DFT results

Formula; Symmetry; Case; Method; Remark; Ballistic conductance per cross-sectional area (300 K, current along the wire) [×10¹⁵ S/m²]
PtAl2; Fm-3m; free-standing 0.46 nm diameter [110] nanowire, 4 atoms per repeat, as Al3Pt, in a competing spin state with moments of up to 0.04 μB that sum to 0.1 μB; r2SCAN meta-GGA; "not checked against measurements; another spin state competes"; 1.81
Co; Fm-3m; free-standing 0.59 nm diameter [100] nanowire, 9 atoms per repeat, in a competing spin state with moments of up to 2.17 μB that sum to 18.29 μB; r²SCAN on rescaled PBEsol geometries; "not checked against measurements; another spin state competes"; 1.05